First-principles data

At the r2SCAN+SOC level, GaCaSi (Pmmm, #47) (keeping the SrGaSi lattice) shows a D(E) averaged from about 0.2 eV below to about 0.2 eV above E_F of 0.343 states/eV per atom.